amorphous InGaZnO4, In atom (bonded to 5 O at 2.04 to 2.19 Å), defect-free, melt-quenched sample 1; HSE06 on r²SCAN geometries (remark: such values missed their lab check, which had only other elements; a learned potential made the glass); ¹¹⁵In C_Q: 339 MHz